DFT results

Formula; Space group; System; Theory; Result
Pt4Pd; C2/m; biaxially strained by +0.5% in the (001) plane; EAM (force field); "strain-induced change in total energy 0.647 meV atom⁻¹; mean in-plane normal stress in the tension-positive convention 1.353 GPa"
Ge5SiN8; Pm; +1% biaxial strain in the (100) plane; PET-OMAD-S (machine-learned potential); "strain-induced change in total energy 2.584 meV atom⁻¹; mean in-plane normal stress in the tension-positive convention 3.406 GPa"
SrCuZnGe2; I-4m2; biaxially strained by +1.5% in the (001) plane; PET-MAD-S 1.6 (machine-learned potential); "strain-induced change in total energy 3.291 meV atom⁻¹; mean in-plane normal stress in the tension-positive convention 1.819 GPa"
Cs6CuAgO2; P-6m2; biaxially strained by -0.5% in the (0001) plane; PBEsol; "strain-induced change in total energy 0.209 meV atom⁻¹; mean in-plane normal stress in the tension-positive convention -0.104 GPa"
1T-hafnium disulfide; -; biaxially strained by -0.5% in the (0001) plane; PBE+D3(BJ); "strain-induced change in total energy 0.811 meV atom⁻¹; mean in-plane normal stress in the tension-positive convention -0.866 GPa"
Cd4SSe2Te; Pmm2; +1% strain applied along the [010] axis; optB88-vdW; "strain-induced change in total energy 0.367 meV atom⁻¹; applied uniaxial stress (σ > 0 for tension) 0.385 GPa"
Co4NiSi10; Immm; +1.6% (001) biaxial strain, out-of-plane dimension fixed; MACE-MPA-0 (machine-learned potential); "strain-induced change in total energy 8.709 meV atom⁻¹; mean in-plane normal stress in the tension-positive convention 6.328 GPa"
NbMoCN; P3m1; +2.4% biaxial strain in the (0001) plane; PET-MAD-S 1.6 (machine-learned potential); "strain-induced change in total energy 19.65 meV atom⁻¹; mean in-plane normal stress in the tension-positive convention 12.00 GPa"
Ca2CdGeO5; Pmm2; [100], [001] shear strain component = +4.5%; PBE; "strain-induced change in total energy 0.968 meV atom⁻¹; shear stress component 0.353 GPa"
Sc2InN3; C2/m; biaxially strained by +0.8% in the (001) plane; PET-MAD-S 1.6 (machine-learned potential); "strain-induced change in total energy 1.754 meV atom⁻¹; mean in-plane normal stress in the tension-positive convention 2.908 GPa"
ScV2N2Br; P-6m2; +4.5% strain along [1-100], no Poisson relaxation; PET-OMat-S (machine-learned potential); "strain-induced change in total energy 17.84 meV atom⁻¹; applied uniaxial stress (σ > 0 for tension) 8.829 GPa"
Ti3W9Al4; C2; +1.6% biaxial strain in the (001) plane, other dimensions held; MACE-MPA-0 (machine-learned potential); "strain-induced change in total energy 13.42 meV atom⁻¹; mean in-plane normal stress in the tension-positive convention 8.238 GPa"
In5GaPAs5; P3m1; +1.5% biaxial strain in the (0001) plane; PET-OMat-S+D3(BJ) (machine-learned potential); "strain-induced change in total energy 4.392 meV atom⁻¹; mean in-plane normal stress in the tension-positive convention 1.690 GPa"
CuGaS2; P3m1; -2% biaxial strain in the (10-10) plane; PET-OMAD-S (machine-learned potential); "strain-induced change in total energy 5.400 meV atom⁻¹; mean in-plane normal stress in the tension-positive convention -2.401 GPa"
Mg2TiSiO6; R3; +2.4% strain applied along the [11-20] axis; PET-OMat-S (machine-learned potential); "strain-induced change in total energy 4.683 meV atom⁻¹; applied uniaxial stress (σ > 0 for tension) 6.454 GPa"
Si2GeO6; C2; biaxially strained by +1.5% in the (001) plane; PBEsol; "strain-induced change in total energy 1.103 meV atom⁻¹; mean in-plane normal stress in the tension-positive convention 1.107 GPa"